Relaxed structures from a DFT study of Zn2SnO4 (P4122) with H on 1.56% of the O sites (7.7×10²⁰ cm⁻³); periodic array of neutral dopants, site beside 3 Zn and 1 Sn, at the undoped r2SCAN lattice

They can include metastable forms, forms that only their symmetry keeps from distorting, and reference structures, such as a clean host or a free molecule. Many lattices were held, and may come from another functional.

A doped cell (1 H, 63 O, 16 Sn and 32 Zn atoms), relaxed in r2SCAN on the undoped crystal's lattice:
112
Lattice="6.133 6.133 8.6148 6.133 -6.133 -8.6148 -6.133 6.133 -8.6148" pbc="T T T"
Zn 1.558 1.543 -14.015
O 1.565 -0.042 -12.819
H 0 1.705 -10.947
O 2.95 -1.605 -10.85
Sn 1.401 3.05 -10.791
O 0.036 4.544 -10.828
O 2.901 4.517 -10.841
Zn 1.524 -0.09 -10.729
O 2.872 1.544 -10.696
Zn 4.6 -1.567 -9.687
Zn -1.575 4.581 -9.68
Zn 4.571 4.585 -9.701
O 1.554 0.069 -8.692
O 1.505 2.876 -8.719
O 4.567 0.062 -8.571
Sn 3.081 1.443 -8.613
O 4.556 -3.211 -8.542
O -1.521 2.904 -8.537
O 4.541 2.937 -8.539
Zn 0.052 1.365 -8.423
Zn 1.549 4.581 -7.535
O 6.072 -4.571 -6.517
Sn 4.704 -3.063 -6.479
Zn 4.751 0.003 -6.467
O 3.196 1.585 -6.548
O 6.076 1.565 -6.526
Sn 4.707 3.072 -6.46
Zn -1.374 6.139 -6.46
Zn 4.754 6.131 -6.479
O 3.203 -1.571 -6.387
O 6.074 -1.558 -6.415
O -0.068 1.561 -6.431
Sn -1.438 3.075 -6.446
O -2.933 4.559 -6.383
O -0.057 4.568 -6.402
O 3.204 4.56 -6.382
O 6.078 4.576 -6.402
Zn 7.689 1.551 -5.387
Zn 1.554 7.694 -5.39
Zn 1.578 1.568 -5.343
O 4.561 -2.918 -4.4
O 4.565 -0.054 -4.372
O -1.58 3.21 -4.381
O 4.565 3.216 -4.387
O -1.567 6.075 -4.361
O 4.582 6.082 -4.356
Sn 3.06 -1.422 -4.311
Zn 6.129 -1.365 -4.324
Sn 9.192 -1.441 -4.298
Sn -3.065 4.698 -4.315
Sn 3.069 4.704 -4.305
Zn 0.005 4.761 -4.301
Zn 6.141 4.756 -4.305
O 7.694 -2.941 -4.233
O 1.56 -0.057 -4.244
O 7.692 -0.064 -4.247
O 1.58 3.218 -4.218
O 7.703 3.208 -4.231
O 1.575 6.086 -4.247
Zn 4.473 7.709 -3.325
Zn -1.556 1.559 -3.223
Zn 4.565 1.558 -3.234
Zn -1.546 7.689 -3.24
O 2.929 -1.577 -2.237
Zn 1.374 0.006 -2.151
Sn 7.559 3.045 -2.163
O 0.068 4.577 -2.208
O 2.942 4.565 -2.232
O 6.224 4.607 -2.198
Zn 1.385 6.133 -2.153
Sn 1.427 9.208 -2.154
Zn 7.499 -0.013 -2.15
O 0.059 1.572 -2.099
O 2.927 1.577 -2.072
O 6.179 1.558 -2.101
O 9.05 1.559 -2.075
Sn 1.438 3.072 -2.146
O 0.058 7.699 -2.092
O 2.952 7.724 -2.081
Zn 4.589 4.575 -1.076
O 7.691 0.046 -0.062
O 1.563 0.058 -0.058
O 1.576 2.929 -0.077
O 7.704 2.925 -0.088
O 1.592 6.194 -0.063
O 1.596 9.058 -0.086
O 10.699 0.056 0.049
Zn -0.001 1.377 -0.007
Sn 3.066 1.432 0
Zn 6.129 1.378 0.001
Sn 9.195 1.425 -0.004
O 4.63 6.227 0.02
Zn 0.018 7.505 0.004
Sn 3.091 7.568 -0.009
O 4.568 0.056 0.06
O 4.559 2.933 0.081
Zn 1.561 4.576 1.072
Zn 7.684 4.555 1.084
Zn 1.552 10.711 1.069
O 3.208 1.575 2.073
O 6.076 1.568 2.097
O 9.341 1.576 2.07
O 3.214 7.704 2.067
Sn 4.702 3.069 2.153
O 3.206 4.566 2.239
O 6.067 4.583 2.207
Zn 4.718 6.131 2.189
O 4.551 3.202 4.229
Zn 6.128 4.76 4.311
O 4.556 6.067 4.275
O 7.712 3.207 4.389
O 6.185 4.572 6.405

A doped cell (1 H, 63 O, 16 Sn and 32 Zn atoms), relaxed in r2SCAN on the undoped crystal's lattice:
112
Lattice="6.133 6.133 8.6148 6.133 -6.133 -8.6148 -6.133 6.133 -8.6148" pbc="T T T"
Zn 1.56 1.563 -14
O 1.567 -0.052 -12.863
Zn -1.558 1.563 -11.838
O 2.93 -1.557 -10.85
Zn 1.38 0.007 -10.796
O 0.057 4.577 -10.795
Sn 1.434 3.093 -10.744
O 0.071 1.586 -10.645
O 2.916 1.605 -10.641
Zn 4.596 -1.604 -9.714
Zn -1.578 4.578 -9.681
Zn 4.584 4.591 -9.695
O 1.565 0.094 -8.664
H 1.611 3.155 -8.748
O 4.629 0 -8.55
Zn -0.073 1.255 -8.625
Sn 3.153 1.332 -8.622
O 4.57 -3.211 -8.529
O -1.558 2.904 -8.546
O 4.507 2.922 -8.545
Zn -4.578 4.578 -7.54
Zn 1.56 4.714 -7.463
O -0.039 1.573 -6.579
O 3.173 1.594 -6.583
O 6.081 -4.569 -6.512
Sn 4.708 -3.068 -6.454
O 6.067 1.568 -6.525
Sn -1.433 3.064 -6.476
Sn 4.691 3.07 -6.471
Zn -1.393 6.144 -6.46
Zn 4.765 6.144 -6.457
O 3.217 -1.565 -6.38
O 6.094 -1.579 -6.387
Zn 4.801 -0.016 -6.431
O -2.923 4.556 -6.387
O -0.058 4.568 -6.423
O 3.198 4.566 -6.385
O 6.066 4.566 -6.416
Zn 1.545 1.556 -5.385
Zn 7.689 1.558 -5.381
Zn 1.558 7.698 -5.383
O 4.563 -2.924 -4.378
O 4.573 -0.055 -4.361
O -1.567 3.204 -4.405
O 4.551 3.206 -4.403
O -1.563 6.077 -4.362
O 4.578 6.08 -4.355
Sn 3.065 -1.426 -4.305
Zn 6.131 -1.392 -4.291
Sn 9.195 -1.433 -4.302
O 1.561 -0.054 -4.257
Sn -3.063 4.7 -4.314
Zn 0.001 4.748 -4.309
Sn 3.07 4.708 -4.302
Zn 6.136 4.747 -4.319
O 1.562 6.074 -4.262
O 7.707 -2.938 -4.189
O 7.691 -0.06 -4.248
O 1.577 3.205 -4.239
O 7.707 3.211 -4.228
Zn -1.557 1.56 -3.231
Zn 4.573 1.562 -3.229
Zn -1.538 7.694 -3.243
O 2.923 -1.576 -2.234
O 9.056 -1.567 -2.22
Zn 1.376 -0.002 -2.153
Zn 7.506 0.024 -2.166
Sn 1.434 3.055 -2.163
Sn 7.564 3.08 -2.153
O 0.064 4.56 -2.225
O 2.923 4.552 -2.24
O 6.192 4.586 -2.206
Zn 1.375 6.126 -2.157
Sn 1.43 9.198 -2.157
O 0.054 1.56 -2.101
O 2.929 1.569 -2.074
O 6.189 1.579 -2.098
O 9.059 1.587 -2.074
O 0.052 7.694 -2.087
O 2.927 7.704 -2.072
Zn 4.565 4.543 -1.091
O 1.561 0.053 -0.057
O 7.695 0.077 -0.064
O 1.575 2.922 -0.088
O 7.715 2.943 -0.081
O 1.564 6.177 -0.057
O 1.571 9.055 -0.08
Zn 0.004 1.377 0.001
Sn 3.062 1.427 0
Zn 6.121 1.4 -0.005
Sn 9.208 1.446 -0.004
Zn 0.032 7.504 0.009
Sn 3.055 7.556 -0.002
O 4.57 0.057 0.059
O 10.697 0.058 0.059
O 4.558 2.919 0.083
O 4.525 6.144 0.062
Zn 1.562 4.561 1.074
Zn 7.692 4.563 1.099
O 3.205 1.576 2.075
O 6.076 1.565 2.098
O 9.34 1.578 2.071
O 3.208 7.703 2.07
Sn 4.701 3.068 2.155
O 3.199 4.55 2.246
O 6.07 4.581 2.207
Zn 4.729 6.132 2.172
O 4.554 3.207 4.233
Zn 6.132 4.757 4.309
O 4.564 6.077 4.253
O 7.706 3.21 4.387
O 6.189 4.566 6.405
